Calculated properties

* PdSiSe3 [C2/m]: r2SCAN+rVV10 calculated min. direct gap 1.41 eV
* corundum-type Co2O3 (01-12), spin polarization neglected: r2SCAN surface energy σ 1.82 J/m²
* ZrMnPbO5 [R3]: r2SCAN+U+rVV10 (remark: the magnetic order is undecided) maximum local moment m_max 2.64 μ_B, magnetisation μ0M 0.36 T, energy by which FM order is favored over the best competing order 0.0 meV per magnetic atom
* V2AlO4 [Imma]: a test of r2SCAN+U's magnetic order (no splitting calculated) (remark: not an altermagnet) HSE06-calculated average altermagnetic (AM) splitting of opposite-spin bands 0.000 eV
* FeMnCeB6 (11-1) [C2/m]: r2SCAN work function φ 4.14 eV
* VMg3N2Se2 [P21/c]: r2SCAN+rVV10 ΔHf -1.28 eV per atom
* Mg2Ti3 [Cmcm]: r2SCAN (remark: the magnetic order is undecided) magnetization M 0.00 μB/atom
* SbAs [R-3m]: r2SCAN+rVV10 ΔHf 0.00 eV per atom